First-principles data

compound; space group; case; theory; result
trigonal Hg6SSe2Te3; P3m1; neutral V(Se) defect (site 2 of 2), 36-atom simulation cell, with respect to the elemental phases; SevenNet-0 (machine-learned potential); E_f 0.89 eV
rhombohedral CuZn (10-10) surface; R-3m; 5.3 Å thin film; WC; workfunction 4.19 eV